compound, system, method, remark, result
gas-phase reaction MoO2Cl2 + H2 → MoO2HCl + HCl, -, ωB97M(2)//PBE0-D3(BJ), not checked against measurements, ΔH(298 K) of reaction 122.6 kJ mol⁻¹
aqueous complex formation ([Zn(H2O)6]^2+ + CN^- = [Zn(CN)(H2O)5]^+ + H2O), "ligand, in any protonation state: cyanide", ωB97M-V/SMD//B3LYP-D4 with 12 explicit outer waters, this method missed its lab check; the method's mean absolute error on like measurements is 1.8 log units, decadic logarithm of the complexation constant at 25 °C 6.9; standard Gibbs free energy of reaction at 25 °C -39.1 kJ mol⁻¹
neutral He atom interacting with a neutral Hg atom in vacuum, "lowest state identified, spin-unrestricted SCF", scalar-relativistic PBE0, unlike r2SCAN's, difference between the numbers of majority- and minority-spin electrons at 0.4 Å 0.00
"Si–H bond-breaking reaction of Si(GeH3)(SiH3)(OH)–H, a cluster model for SiGe, with HF2⁻(aq)", "3 added explicit waters, c(etchant) = 1 mol/L, along the associative path", LC-ωPBE-D3(BJ)/SMD//B3LYP-D4, this method missed its lab check; the change with temperature is unreliable, log10 of the reaction rate per bond in 1/s from the Eyring equation at 80 °C with 1 M etchant 2.4
"amorphous mixed oxide of indium, gallium and zinc in the atomic proportions 3:1:1", "H atom (of a hydroxyl; nearest O at 0.979 and 2.14 Å; its O has Ga at 2.04 Å (which has 5 O), In at 2.28 Å (5 O), In at 2.34 Å (6 O)) at interstitial H (charge +1; as a hydroxyl; nearest metals Ga at 2.5 Å, Zn at 2.6 Å, In at 2.7 Å, In at 2.9 Å and In at 3.1 Å)", HSE06 on r2SCAN geometries, "such values missed their lab check, which had only other elements; a learned potential made the glass", C_Q (e²qQ/h) of ²H 0.257 MHz; EFG asymmetry parameter η 0.06
β-Si3N4(0001) with 6.0 OH and 6.0 NH per nm², "reaction O-H* + SiMe2(NMe2)2 → O-SiMe2(NMe2)* + HNMe2 (SiMe2(NMe2)2 = bis(dimethylamino)dimethylsilane), 1.50 nm² cell", r2SCAN+rVV10, the slab has a lower form, dTS(H–N) of the bond formed in the reaction 1.01 angstrom; dTS(Si–O) of the bond formed in the reaction 1.81 angstrom; O–H separation at the saddle point for the bond that breaks 2.29 angstrom; Si–N separation at the saddle point for the bond that breaks 2.22 angstrom; TS imaginary frequency (lower bound) 44 cm⁻¹; zero-point energy correction to the transition-state energy relative to the separated reactants 0.13 eV
fluorite-type cobalt disilicide, "vacancy-mediated P diffusion on the Si sublattice, path: the lowest for long-range travel", r2SCAN, not checked against measurements, "lowest principal value of the elastic dipole difference, saddle point minus orientation-averaged ground state (positive = expansive) -4.1 eV; intermediate principal component of the activation elastic dipole, saddle point minus orientation-averaged ground state (positive if it expands the crystal) -0.7 eV; largest principal value of the saddle-point elastic dipole tensor relative to the orientationally averaged ground-state dipole tensor (positive for lattice expansion) 17.1 eV"
amorphous SiO2 (low density), one H2O molecule, r2SCAN+rVV10, not checked against measurements; the glass is a bond-switching model, "solution energy at the most stable site (relative to the free gas, negative if bound, median of 5 cells) -0.50 eV; dissolution energy at the most favorable site including zero-point energy (referenced to the free gas, negative for binding, median across 5 cells) -0.43 eV"
cubic diamond (carbon), "F_C defect, ground-state configuration in each charge state", HSE06, -, "lowest principal elastic dipole moment at charge 0 (positive sign: defect expands the lattice) 17.4 eV; middle principal value of the elastic dipole tensor Pij at q = 0 (positive = expands the crystal) 17.4 eV; highest principal component of the elastic dipole tensor, P_max (charge state 0, positive for expansion of the host) 26.1 eV"
"amorphous mixed oxide of indium, gallium and zinc in the atomic proportions 3:1:2", "O atom (bonded to 3 In; 3.48 Å from the defect) at interstitial H (charge +1; as a hydroxyl; nearest metals Zn at 2.3 Å, Zn at 2.3 Å, In at 2.6 Å, In at 2.9 Å and In at 3.0 Å)", r2SCAN, such values missed their lab check; a learned potential made the glass, C_Q(¹⁷O) 4.40 MHz; EFG asymmetry parameter η 0.66
C–H bond cleavage in EtCpH* to give (EtCp)* and H* over Ru(10-15), EtCpH: 1-ethylcyclopentadiene, harmonic transition-state theory on r2SCAN+rVV10//rev-vdW-DF2, the same calculation in rev-vdW-DF2 missed its lab check on barriers, log10(kf/s⁻¹) at 200 °C 8.4; log10(kf/s⁻¹) at 300 °C 9.3; log10(kf/s⁻¹) at 400 °C 9.9; log10 of the backward rate constant in site⁻¹ s⁻¹ at 300 °C and unit coverages 4.1; log10 of the reactive sticking probability at 300 °C 0.0
Σ33 (441)[1-10] symmetric tilt grain boundary in CsCl-type RhAl, -, r2SCAN, -, "shortest Al–Al interatomic distance 2.49 angstrom; min. Al-Rh interatomic distance, d_min 2.38 angstrom; shortest Rh–Rh interatomic distance 2.75 angstrom"